Computed values

crystal & space group & system & method & remark & result \\
\hline
Ni$_{3}$AgAl$_{6}$ & P$\bar{3}$m1, no. 164 & - & EAM (force field) & - & energy of mixing from Ag2Al3 and Ni2Al3 in the P-3m1 structure 14.24 meV/atom \\
Li$_{4}$MoFe$_{3}$P$_{4}$ & Amm2, no. 38 & neutral lithium vacancy (next to 4 Fe and 5 P), supercell size: 24 atoms, reference: pure elements & GGA-PBE & - & defect formation energy 1.59 eV \\
Pb$_{6}$S$_{5}$Se & C2/m, no. 12 & - & RPBE & doubtful: it includes the strain energy of another functional's geometry & energy of formation -0.46 eV/atom \\
CdGeBr$_{6}$ & R3, no. 146 & 2D sheet, 3 ML & PBE+D3(BJ) & doubtful & ionization energy 6.87 eV \\
SiGe & P1, no. 1 & neutral silicon vacancy (site 4 of 4), 32-atom supercell & GGA-PBE & doubtful: the moment doesn't fit the electron count, so bands are partly filled on this k-mesh & net spin moment of the cell 0.508 μB; largest spin moment on one atom 0.130 μB \\
niobium subcarbide & P$\bar{3}$m1, no. 164 & substitutional nitrogen impurity at the carbon site, doped with 25% nitrogen and biaxially strained by -1% in the (0001) plane & revPBE & - & density of states within about 0.4 eV of the Fermi level 0.437 states/eV per atom \\
WMoO$_{6}$ & Pm, no. 6 & 2D sheet, 2 ML & HSE06@PBE & - & theoretical band gap 2.23 eV \\
Ta$_{2}$Br$_{5}$Cl$_{3}$ & Cm, no. 8 & neutral bromine vacancy (site 2 of 3), 30-atom supercell & PBE+D3(BJ) & - & mean outward shift of the defect site's first shell of neighbours 0.461 Å; largest shift of a host atom 0.512 Å \\